Simulation summary

crystal & method & remark & intrinsic activation energy of the surface step, from the adsorbed reactant [eV] & transition-state energy relative to the gas-phase reactant [eV] \\
\hline
the reaction Ta((CH3)3CN)(N(CH3)2)3* → Ta(N(CH3)2)3* + (CH3)3CN* on Si-terminated TaSi2(10-12) & optB88-vdW//rev-vdW-DF2 & the same calculation in rev-vdW-DF2 missed its lab check & 1.22 & -1.19 \\